Simulation summary

PBE+D3(BJ) run on Cu2SbBr (space group P3m1, No. 156), at p = 0.5 GPa finished: change in cell volume = -1.438 %
DFT-PBEsol run on BiF3 (space group Pm-3m) finished: electron band mass = 0.43 m₀
DFT-PBEsol run on Sn2Mo2N5F5 (space group Pm, No. 6) finished: cell volume per atom = 14.8 Å3/atom
DFT-PBEsol run on GaAl4As5 (space group R3m, No. 160) (remark: without LO-TO splitting) finished: highest optical phonon frequency at Γ = 380 cm-1